Computed values

HSE06 on r2SCAN geometries gives an O atom (bonded to 1 In, 1 Ga and 1 Zn; to 1 Ga and 2 Zn without the defect; 3.98 Å from the defect) at interstitial H (charge +1; as a hydroxyl; nearest metals In at 2.6 Å, In at 2.6 Å, In at 2.7 Å, Ga at 2.8 Å and Ga at 2.8 Å) in amorphous InGaZnO4 of low density (5.53 g/cm³) (remark: such values missed their lab check; a learned potential made the glass; includes a lasting rearrangement of the glass) a ¹⁷O quadrupolar coupling constant C_Q of 5.65 MHz.